We ran r²SCAN on orthorhombic Nb$_2$Ti$_2$MoWCo$_2$ [No. 28] (m/n superlattice, m = 2, n = 2) and found that its average nearest-neighbor distance around W (CN = 14) is 2.884 Å.